InCaBr₃, (010) thin film, about 14 Å thick, with Tl for the outermost In by HSE06 → theoretical energy band gap 3.30 eV
Al₅W in P6₃22, No. 182, Cu_W, 1 in 6 by HSE06 → energy of substitution 2.13 eV
AuCoBaP(100) slab in P4/nmm, No. 129, 7.6 Å film by PBEsol → specific surface energy 0.95 J/m2
SnNiCu₂O₄ in P2/m, No. 10, Zn_Cu (site 1 of 2), 1 in 8 by WC (remark: doubtful: the moment doesn't fit the electron count, so bands are partly filled on this k-mesh) → cell spin magnetic moment 7.732 μB, largest local spin magnetic moment μ_spin 1.510 μB
Pb3Sn2Se5, (010) film, about 9 Å thick ({100} on the underlying cubic axes) by HSE12+SOC → conduction band minimum below the vacuum level 4.04 eV
IrTi(010) slab in Cmcm, No. 63, 4.1 Å film by r2SCAN → vacuum work function 4.38 eV
GaRh₆V in P4/mmm, No. 123 by HISS → electronic density of states near the Fermi level (within about 0.4 eV) 0.436 states/eV per atom
TiZr₂S₄Se₂ in Cm, No. 8 by r²SCAN+D3(BJ) → lowest zone-centre optic mode frequency (negative when imaginary) 59.25 cm-1